Computed values

With PBEsol, we obtain for Sb incorporated on the Ge sublattice (site 6 of 7) in Ge7S2Se2Te3 [Cm] (sublattice concentration 1/28) a substitution energy E_sub of 0.8 eV.
Calculations on a neutral Pt vacancy in Ba2PtPdGa6 [R-3m] (40 atoms/cell) with HSE06 yield a density of states N(E) averaged over approximately EF ± 0.4 eV of 0.279 states/eV per atom.
Calculations on a neutral Sb vacancy (site 3 of 10) in ordered In0.1Al0.9Sb [P1] (supercell size: 40 atoms, reference: pure elements) with PET-OMAD-S (machine-learned potential) yield a formation enthalpy of 3.1 eV.
Calculations on ordered Hf0.8Zr0.2S1.6Te0.4 [P3m1] with HSE06+D3(BJ) yield a density of states N(E) averaged over approximately EF ± 0.4 eV of 0.170 states/eV per atom.